r2SCAN gives Pt2CsSe3 (space group R-3m) an energy of formation of -0.79 eV per atom.
LAK predicts that 2H-Si0.5Ge0.5 (remark: doubtful: it includes the strain energy of another functional's geometry) has an energy of formation of 0.06 eV per atom.
LDA predicts that GeBi2Sb2Te7 (space group P3m1) (remark: doubtful: it includes the strain energy of another functional's geometry) has an energy of formation of -0.13 eV per atom.
SevenNet-l3i5+D3(BJ) (machine-learned potential) gives Sc2CO5 (space group Imm2) an energy of formation of -2.49 eV per atom.
PET-OMat-S (machine-learned potential) predicts that ordered Ta0.5Nb0.5P (space group P3m1) has an energy of formation of -0.10 eV per atom.
PBE+D3(BJ) gives TaMoS2Se2 (space group P3m1) an energy of formation of -0.91 eV per atom.
PET-MAD-S 1.6 (machine-learned potential) predicts that Ag4NaI5 (space group C2/m) has an energy of formation of -0.62 eV per atom.
SevenNet-l3i5 (machine-learned potential) gives Co3PdGe2Si2 (space group Pm) (remark: doubtful: it relaxed to a cell whose proportions differ from the given one's by over 8%) an energy of formation of -0.39 eV per atom.